DFT results

Calculations on the reaction Nb-O + H2O → Nb-OH + H-O of one molecule with one Nb-O bond in Nb2O5 with an amorphous structure (at one 2.05 Å bond picked as typical, with the attacked Nb bonded to 7 O, and the leaving O to 2 Nb at an angle of 110° to the bond, with the molecule beside it, before it reacts) with r2SCAN+rVV10 (remark: a learned potential made the glass; other bonds change too) yield a distance of the departing oxygen atom from the attacked niobium atom of 2.06 Å, a distance between the attacked Nb and the O of the molecule of 4.41 Å, a d(O_molecule–H_transferred) of 0.99 Å and a distance between the leaving-group oxygen and the transferring hydrogen of 5.11 Å.